Calculated properties

r2SCAN+U predicts that the (001) surface of Fe7Si4O16 in P21/c (on: cation) has an adsorption energy of CO on a metal or metalloid ion of -0.98 eV, an adsorption energy of H2O on a metal or metalloid ion of -1.28 eV and an adsorption energy of CO on a metal or metalloid ion less that of H2O of 0.30 eV.

r2SCAN+U gives a Ba1 O16 V8(011) slab in P1̄ an adsorption energy of CO on a metal or metalloid ion of -0.51 eV.